First-principles data

Within PBEsol on HSE06 geometries, the Cl_O–F_O complex in m-zirconia (charge +1, spin 1/2, on the O site with 3 Zr at a mean 2.09 Å and the O site with 3 Zr at a mean 2.09 Å, about C1 symmetry, nucleus: Cl with 3 Zr at 2.45 to 2.64 Å, 1 F at 2.61 Å and 3 O at 2.69 to 2.79 Å, part of the defect, 2.45 Å from the atom with the most spin) (remark: the isotropic part lacks core polarization; in a test radical the isotropic part was over 25% off the all-electron value) is found to have a Fermi contact term for ³⁵Cl of -1.23 MHz and a b(³⁵Cl) (with A∥ = a + 2b) of 0.95 MHz.